Simulation summary

Compound	Space group	Functional	Lowest optical phonon at the zone centre (negative if imaginary) [cm⁻¹]	Mean lattice thermal conductivity at 300 K [W/(m K)]	Lattice thermal conductivity across the c axis at 300 K [W/(m K)]	Mean lattice thermal conductivity at 300 K with a single isotope of each element [W/(m K)]
AlS (aluminium monosulfide)	R3̄m, rhombohedral	r2SCAN+D3(BJ)	92.89	30.68	44.60	31.16